Simulation summary

Pt2La3Si4 (space group C2/m), Pt_Si^0 (next to 2 Pt and 1 Si), 27-site supercell; r²SCAN; average nearest-neighbor outward relaxation at the defect site 0.162 angstrom; max. displacement of host atoms 0.169 angstrom
TaZrSe2Te2 (space group P-3m1), Nb_Ta, 25% Nb-doped; r2SCAN+D3(BJ); length of lattice vector a 3.734 angstrom; c lattice constant 12.97 angstrom; mean dopant-site bond length (CN = 6) 2.807 angstrom; atomic volume change ΔΩ/Ω0 -0.114 %